Compound & Method & Remark & Adatom–N bond length (shortest) at the most stable site [Å] & Vertical distance above the outermost atom of the clean surface, at the minimum-energy site [Å] & Atoms-in-molecules (AIM) charge at the lowest-energy site [e] & Magnitude of the Hirshfeld atomic spin population N↑ − N↓ of the adatom at the minimum-energy site [μB] \\
\hline
a single Cu adatom on TiN(111), with a full layer of NH in the places of the next N & r2SCAN+rVV10 & an idealized termination & 1.94 & -0.15 & 0.58 & 0.00 \\